Computed values

* hydroxylated α-cristobalite SiO₂(101) (single silanols, 4.9 OH/nm²), reaction Y-O-H* + SiCl4 → Y-O-SiCl3* + HCl (next cycle's ligand exchange; following O-H* + YCp3 → O-Y(C5H5)2* + CpH and then O-Y(C5H5)2* + H2O → O-Y(C5H5)(OH)* + CpH and then O-Y(C5H5)(OH)* + H2O → O-Y(OH)2* + CpH; the grafted Y is bonded to three O and one OH of the surface), lateral cell size 1.63 nm²: RPBE//r2SCAN+rVV10 (remark: not checked against measurements; a surface group had already gained or lost an atom, unlike in the equation; the starting fragment isn't quite the equation's) adsorption energy before reaction (negative if bound) 0.05 eV, reaction energy (from the separated reactants to the separated products) -0.50 eV, reaction energy (from the separated reactants to the adsorbed products, before desorption) -0.71 eV, desorption energy of the gaseous product 0.21 eV
* β-Si₃N₄(0001) with 6.0 × 10¹⁴ NH₂/cm² and 6.0 × 10¹⁴ NH/cm², etch step (*N)2(*NH)SiF + HF(g) → (*N)2SiF2···*NH2 (HF adding across the Si-N back bond (to *NH); biaxially strained by -4%), 1.38 nm² slab model: r2SCAN+rVV10 (remark: not checked against measurements) adsorption energy before reaction (negative if bound) -0.88 eV
* Si(111), with one H on each top Si atom, etch step (*Si)3SiI + I(g) → (*Si)2SiI2 + *Si• (I• breaking the Si-Si back bond), 1.15 nm² cell: rev-vdW-DF2//r2SCAN+rVV10 (remark: not checked against measurements; without the halogen atom's spin-orbit coupling) adsorption energy before reaction (negative if bound) -0.55 eV
* Ge(100)-2×1 with the dangling bond of every dimer atom saturated by one H, etch step (*Ge)2(*GeH)GeBr + HBr(g) → (*Ge)2GeBr2 + *GeH2 (HBr breaking the Ge-Ge dimer bond), 1.28 nm² slab model: r2SCAN+rVV10 (remark: not checked against measurements) adsorption energy before reaction (negative if bound) -0.25 eV, reaction energy (from the separated reactants to the product) -0.06 eV, reaction energy (from the separated reactants to the product, at the best site found) -0.46 eV